| formula | space group | system | functional | remark | result |
|---|---|---|---|---|---|
| titanium monosilicide | Pnma, no. 62 | Si-site Ga | RPBE on r²SCAN geometries | not checked against measurements | solution energy of Ga relative to bulk Ga and bulk Si 0.61 eV |
| niobium disilicide | P6222, no. 180 | Si-site Zn | optB86b-vdW on r²SCAN geometries | not checked against measurements | solution energy of Zn relative to bulk Zn and bulk Si 0.83 eV |
| nickel disilicide | Fm-3m, no. 225 | Ni-site Ag | DFT (r2SCAN) | not checked against measurements | solution energy of Ag relative to bulk Ag and bulk Ni 3.97 eV |
| nickel monoaluminide | Pm-3m, no. 221 | Ni-site Cr | PBEsol on r²SCAN geometries | not checked against measurements | solution energy of Cr relative to bulk Cr and bulk Ni 1.92 eV |
| TiSi2 | Cmcm | interstitial Cd | RPBE on r²SCAN geometries | not checked against measurements; it pushes an atom of Si off its site | solution energy of Cd relative to bulk Cd 5.47 eV |
| excess Ti atom in non-crystalline HfSiO4 | - | q = +1, EF = Eg/2 above the VBM, average of the lowest-energy sites of all cells | DD-PBE0 on r²SCAN geometries | not checked against measurements; a learned potential made the glass; charge or spin leaves the guest in some cells | solution energy (atomic Ti reference) -4.98 eV |
| tantalum(III) nitride | P-6m2, no. 187 | N-site Mn | DFT (r2SCAN) | not checked against measurements | Mn impurity formation energy, referenced to bulk Mn and N2 8.39 eV |
| ditantalum carbide | P-3m1, no. 164 | Cd interstitial | PBEsol on r²SCAN geometries | not checked against measurements; it pushes an atom of C off its site | solution energy of Cd relative to bulk Cd 8.09 eV |
| IrAl | Pm-3m, no. 221 | Al-site Co | RPBE on r²SCAN geometries | not checked against measurements | solution energy of Co relative to bulk Co and bulk Al 1.79 eV |
| RuTi | Pm-3m, no. 221 | Ru-site Ge, element-rich limits at μi = μi(pure element) or where a vacancy formation energy reaches zero, other compounds neglected | RPBE on r²SCAN geometries | not checked against measurements | dissolution energy of Ge from bulk Ge (Ru-rich) 1.18 eV; dissolution energy of Ge from bulk Ge (Ti-rich) -0.30 eV |
| extra Rh atom in organosilicate glass (SiCOH) with CH2 as a quarter of its bridges | - | q = +2, EF = Eg/2 above the VBM, average of the lowest-energy sites of all cells | HSE06 on r²SCAN geometries | not checked against measurements; the glass is a bond-switching model | solution energy (atomic Rh reference) 1.73 eV |
| TiTaN2 | I41/amd, no. 141 | F at a vacancy trap on the Ti sublattice, F, neighbours 6×N, 2×Ta, 1×Ti, cost of the vacancy included, F sourced from F2 gas, extracted Ti returned to the pure element | RPBE on rescaled r²SCAN geometries | not checked against measurements; the real crystal is probably full of vacancies, unlike this ideal one | energy of solution ΔE_sol (ZPE not included) 1.45 eV; energy of solution corrected for zero-point vibrations using r2SCAN frequencies 1.50 eV |
| scandium trialuminide | Pm-3m, no. 221 | Sc-site Ca, element-rich limits at μi = μi(pure element) or where a vacancy formation energy reaches zero, other compounds neglected | optB86b-vdW on r²SCAN geometries | not checked against measurements | dissolution energy of Ca from bulk Ca (Al-rich) -0.74 eV; dissolution energy of Ca from bulk Ca (Sc-rich) 1.18 eV |
| an extra La atom in amorphous SiO2 of ordinary density, built by bond switching | - | charge +2, Fermi level at mid-gap, mean over cells' lowest sites | DFT (r2SCAN) | not checked against measurements; the glass is a bond-switching model | solution energy relative to bulk La -0.78 eV; solution energy (atomic La reference) -4.71 eV |
| elemental tantalum | Im-3m, no. 229 | Ir interstitial | DFT (r2SCAN) | not checked against measurements | solution energy of Ir relative to bulk Ir 2.43 eV |
| ScAl | Pm-3m, no. 221 | Sc-site K, element-rich limits at μi = μi(pure element) or where a vacancy formation energy reaches zero, other compounds neglected | RPBE on r²SCAN geometries | not checked against measurements; may not be converged with the cell's size | dissolution energy of K from bulk K (Sc-rich) 3.06 eV; dissolution energy of K from bulk K (Al-rich) 2.19 eV |